Computed values

Within PBEsol, the band of the scissor of BH2 bonded to Si (one mode per cell) at the reacting site after the step BH3(g) → BH2* + H* (at two bonded surface atoms (bare Si and bare Si)) on otherwise H-terminated Si(110) (cell area 1.3 nm²) (remark: not checked against measurements; the product may have lower forms; rough, from few k-points) is found to have an infrared intensity per cell, sum of the two in-plane polarizations of 55 km/mol. Within PBEsol, the band of the Si-O stretch of OH bonded to Si (mixed with the motion of the slab's own bonds; the higher in wavenumber of 2 such; one mode per cell) at the reacting site before the step O-Hf(C5H5)(NMe2)2* → O-HfH(C5H5)(NMe2)* + MeN=CH2 (earlier: HfCp(NMe2)3 binds at O-H and loses NMe2 as HNMe2) on α-cristobalite SiO$_{2}$(101) surface with 4.9 single silanol groups per nm² (cell area 1.6 nm²) (remark: not checked against measurements; rough, from few k-points) is found to have an infrared intensity per cell, sum of the two in-plane polarizations of 150 km/mol.